First-principles data

We ran ωB97M-V//PBE0-D3(BJ) on the gas-phase reaction CH2CHOH → CH2CO + H2 (remark: this method missed its lab check on main-group barriers) and found that its activation enthalpy at 298 K (one step) is 351.7 kJ/mol.
When the gas-phase protolysis Rh(C2H4)2Cp + HI → Rh(C2H4)2I + CpH is calculated with r2SCAN-D4//ωB97X-D3(BJ) (remark: the same calculation in ωB97M-V missed its lab check on activation energies; the saddle lies below the separated products), the activation enthalpy at 298 K (from separated reactants, singlet path) is 45.7 kJ/mol.
We ran r2SCAN-D4//PBE0-D3(BJ) on the gas-phase reaction TaBr5 + H2 → TaHBr4 + HBr (remark: not checked against measurements; the saddle lies below the separated products) and found that its activation enthalpy at 298 K (one step, from separated reactants) is 102.3 kJ/mol.
When the gas-phase reaction Ta(NtBu)(NEtMe)3 + H2O → Ta(NtBu)(NEtMe)2(OH) + HNEtMe is calculated with ωB97M(2)//PBE0-D3(BJ) (remark: not checked against measurements; the reactants first form a complex; the barrier from the reactants' complex may be much higher), the activation enthalpy at 298 K (one step, from separated reactants) is -8.9 kJ/mol.
When the gas-phase reaction Hf(CH3O)(MeCp)2(CH3) + Si(OH)(NH2)3 → Hf(OSi(NH2)3)(CH3O)(MeCp)2 + CH4 (second reactant: a molecular model of a silanol on nitride; surface modeled: silicon nitride) is calculated with PBE0-D3(BJ)//ωB97X-D3(BJ) (remark: not checked against measurements), the activation enthalpy at 298 K (from separated reactants, singlet path) is 20.0 kJ/mol.
We ran ωB97M-V//ωB97X-D3(BJ) on the gas-phase formation of WCl4I and HCl from WCl5 and HI by protonolysis (remark: this method missed its lab check on activation energies; strong spin-orbit coupling is left out) and found that its activation enthalpy at 298 K (from separated reactants, doublet path) is 20.8 kJ/mol.
We ran CCSD(T)//PBE0-D3(BJ) on the gas-phase reaction InH2(OMe) → InH + MeOH (remark: not checked against measurements) and found that its activation enthalpy at 298 K (one step) is 176.7 kJ/mol.
We ran ωB97M-V//PBE0-D3(BJ) on the gas-phase reaction TaH(NMe2)4 → Ta(NMe2)3 + HNMe2 (remark: not checked against measurements; the saddle lies below the separated products) and found that its activation enthalpy at 298 K (one step) is 210.7 kJ/mol, its Gibbs energy of activation at 298 K and 1 bar (one step) is 207 kJ/mol, its Gibbs energy of activation at 500 K and 1 bar (one step) is 206 kJ/mol and its Gibbs energy of activation at 700 K and 1 bar (one step) is 207 kJ/mol.
We ran PBE0-D3(BJ)//ωB97X-D3(BJ) on the gas-phase protolysis AlH(CH3)2 + HCOOH → Al(HCOO)(CH3)2 + H2 (remark: the same calculation in ωB97M-V missed its lab check on activation energies; part of the path wasn't followed, so the barrier may be higher) and found that its activation enthalpy at 298 K (from separated reactants, singlet path) is -117.3 kJ/mol.
We ran ωB97M-V//ωB97X-D3(BJ) on the gas-phase reaction HF + cyclo[OSiH2OSiH2] → HOSiH2OSiH2F (second reactant: a molecular model of a siloxane ring of two Si; surface modeled: silica) (remark: not checked against measurements) and found that its activation enthalpy at 298 K (from separated reactants, singlet path) is 23.7 kJ/mol.
When the gas-phase reaction B(NHtBu)3 → B(NH2)(NHtBu)2 + Me2C=CH2 is calculated with r2SCAN-D4//PBE0-D3(BJ) (remark: not checked against measurements), the activation enthalpy at 298 K (one step) is 272.3 kJ/mol.
When the gas-phase reaction InMe2Et → InHMe2 + C2H4 is calculated with ωB97M-V//PBE0-D3(BJ) (remark: not checked against measurements), the activation enthalpy at 298 K (one step) is 151.3 kJ/mol, the Gibbs energy of activation at 298 K and 1 bar (one step) is 162 kJ/mol, the Gibbs energy of activation at 500 K and 1 bar (one step) is 167 kJ/mol and the Gibbs energy of activation at 700 K and 1 bar (one step) is 172 kJ/mol.
We ran CCSD(T)//PBE0-D3(BJ) on the gas-phase reaction SeH(NCO) → Se + HNCO (remark: not checked against measurements; the products need a change of spin) and found that its activation enthalpy at 298 K (one step) is 175.7 kJ/mol.
When the gas-phase reaction GaMe2(O2CH) → GaHMe2 + CO2 is calculated with ωB97M-V//PBE0-D3(BJ) (remark: not checked against measurements), the activation enthalpy at 298 K (one step) is 152.9 kJ/mol, the Gibbs energy of activation at 298 K and 1 bar (one step) is 150 kJ/mol, the Gibbs energy of activation at 500 K and 1 bar (one step) is 149 kJ/mol and the Gibbs energy of activation at 700 K and 1 bar (one step) is 148 kJ/mol.
When the gas-phase abstraction Ru(PhEt)(chd) + OH → Ru(cyclo[C(CH2CH2)CHCHCHCHCH])(chd) + H2O (PhEt: ethylbenzene, chd: 1,3-cyclohexadiene) is calculated with PW6B95-D3(BJ)//ωB97X-D3(BJ) (remark: the same calculation in ωB97M-V missed its lab check on activation energies), the activation enthalpy at 298 K (from separated reactants, doublet path) is -19.2 kJ/mol.
When the gas-phase reaction SiH3OCH(CH3)2 → CH3CHCH2 + SiH3OH is calculated with r2SCAN-D4//PBE0-D3(BJ) (remark: the same calculation in ωB97M-V missed its lab check on main-group barriers), the activation enthalpy at 298 K (one step) is 225.5 kJ/mol.
When the gas-phase reaction SiMe2(OMe)2 + H2O → SiMe2(OH)(OMe) + MeOH is calculated with ωB97M(2)//PBE0-D3(BJ) (remark: not checked against measurements; the barrier from the reactants' complex may be much higher), the activation enthalpy at 298 K (one step, from separated reactants) is 106.9 kJ/mol.
We ran PBE0-D3(BJ) on the gas-phase reaction GeH3(NEtMe) → GeH3(NHMe) + C2H4 (remark: not checked against measurements) and found that its activation enthalpy at 298 K (one step) is 261.1 kJ/mol and its activation entropy at 298 K and 1 bar (one step) is -3 J/(mol K).
When the gas-phase reaction SiEt4 + NH3 → SiEt3(NH2) + C2H6 is calculated with r2SCAN-D4//PBE0-D3(BJ) (remark: not checked against measurements; the barrier from the reactants' complex may be much higher), the activation enthalpy at 298 K (one step, from separated reactants) is 210.9 kJ/mol.
When the gas-phase metathesis Si(CH3)3(N(CH3)2) + SiH2Cl2 → SiCl(CH3)2(N(CH3)2) + SiH2ClCH3 is calculated with ωB97M-V//ωB97X-D3(BJ) (remark: not checked against measurements), the activation enthalpy at 298 K (from separated reactants, singlet path) is 177.1 kJ/mol.
When the gas-phase reaction TiCp2Me2 + HF → TiCpMe2F + CpH is calculated with ωB97M-V//PBE0-D3(BJ) (remark: not checked against measurements; the barrier from the reactants' complex may be much higher), the activation enthalpy at 298 K (one step, from separated reactants) is 69.1 kJ/mol, the Gibbs energy of activation at 298 K and 1 bar (one step, from separated reactants) is 109 kJ/mol, the Gibbs energy of activation at 500 K and 1 bar (one step, from separated reactants) is 137 kJ/mol and the Gibbs energy of activation at 700 K and 1 bar (one step, from separated reactants) is 165 kJ/mol.
We ran ωB97M-V//ωB97X-D3(BJ) on the gas-phase abstraction ZrCl4 + CH3 → ZrCl3 + CH3Cl (remark: this method missed its lab check on activation energies; the saddle lies below the separated products) and found that its activation enthalpy at 298 K (from separated reactants, doublet path) is 96.1 kJ/mol.
When the gas-phase abstraction SiH2Cl2 + H → SiHCl2 + H2 is calculated with r2SCAN-D4//ωB97X-D3(BJ) (remark: the same calculation in ωB97M-V missed its lab check on activation energies), the activation enthalpy at 298 K (from separated reactants, doublet path) is -12.2 kJ/mol.
We ran ωB97M-V//PBE0-D3(BJ) on the gas-phase reaction Si(NMe2)3(NEtMe) → Si(NHMe)(NMe2)3 + C2H4 (remark: not checked against measurements) and found that its activation enthalpy at 298 K (one step) is 282.9 kJ/mol, its Gibbs energy of activation at 298 K and 1 bar (one step) is 285 kJ/mol, its Gibbs energy of activation at 500 K and 1 bar (one step) is 286 kJ/mol and its Gibbs energy of activation at 700 K and 1 bar (one step) is 287 kJ/mol.
We ran ωB97M(2)//PBE0-D3(BJ) on the gas-phase reaction Al(OEt)3 → AlH(OEt)2 + MeCHO (remark: not checked against measurements; the saddle lies below the separated products) and found that its activation enthalpy at 298 K (one step) is 165.7 kJ/mol.
We ran rev-vdW-DF2//PBE0-D3(BJ) on the gas-phase reaction NCCHO → HCN + CO (remark: the same calculation in ωB97M-V missed its lab check on main-group barriers) and found that its activation enthalpy at 298 K (one step) is 248.7 kJ/mol.
When the gas-phase reaction Nb(OEt)5 + H2 → NbH(OEt)4 + EtOH is calculated with ωB97M-V//PBE0-D3(BJ) (remark: not checked against measurements; the saddle lies below the separated products), the activation enthalpy at 298 K (one step, from separated reactants) is 110.1 kJ/mol, the Gibbs energy of activation at 298 K and 1 bar (one step, from separated reactants) is 148 kJ/mol, the Gibbs energy of activation at 500 K and 1 bar (one step, from separated reactants) is 175 kJ/mol and the Gibbs energy of activation at 700 K and 1 bar (one step, from separated reactants) is 203 kJ/mol.
When the gas-phase formation of Ru(SiH3)Cl(CO)3 and SiH3Cl from RuCl2(CO)3 and Si2H6 by silylation is calculated with r2SCAN-D4//ωB97X-D3(BJ) (remark: not checked against measurements), the activation enthalpy at 298 K (from separated reactants, singlet path) is -5.7 kJ/mol.
We ran PBE0-D3(BJ) on the gas-phase reaction V(NtBu)(OtBu)3 → V(NtBu)(OH)(OtBu)2 + Me2C=CH2 (remark: not checked against measurements) and found that its activation enthalpy at 298 K (one step) is 218.2 kJ/mol and its activation entropy at 298 K and 1 bar (one step) is 28 J/(mol K).
When the gas-phase reaction SiH2(NHtBu)2 + H2O → SiH2(NHtBu)(OH) + tBuNH2 is calculated with ωB97M-V//PBE0-D3(BJ) (remark: not checked against measurements; the barrier from the reactants' complex may be much higher), the activation enthalpy at 298 K (one step, from separated reactants) is 72.6 kJ/mol, the Gibbs energy of activation at 298 K and 1 bar (one step, from separated reactants) is 120 kJ/mol, the Gibbs energy of activation at 500 K and 1 bar (one step, from separated reactants) is 153 kJ/mol and the Gibbs energy of activation at 700 K and 1 bar (one step, from separated reactants) is 185 kJ/mol.
We ran rev-vdW-DF2//PBE0-D3(BJ) on the gas-phase reaction Al(N(CH3)2)Br2 → AlHBr2 + CH3NCH2 (remark: the same calculation in ωB97M-V missed its lab check on main-group barriers; the saddle lies below the separated products) and found that its activation enthalpy at 298 K (one step) is 144.3 kJ/mol.
When the gas-phase reaction AlH2(nPr) → AlH + C3H8 is calculated with ωB97M-V//PBE0-D3(BJ) (remark: not checked against measurements), the activation enthalpy at 298 K (one step) is 252.3 kJ/mol, the Gibbs energy of activation at 298 K and 1 bar (one step) is 258 kJ/mol, the Gibbs energy of activation at 500 K and 1 bar (one step) is 261 kJ/mol and the Gibbs energy of activation at 700 K and 1 bar (one step) is 265 kJ/mol.